First-principles data

Within r2SCAN, Si on Ge's site next to Y on Ge's site in α-quartz GeO2 (P3121) (charge -1, C1 symmetry, local vibrational mode: the 2nd highest of 7, in a phonon gap) (remark: its lab check passed, but had no case like this; the structure may be metastable in r2SCAN) is found to have a Δω$_{harm}$ (²⁸Si→³⁰Si at defect Si) of -6.3 cm^-1.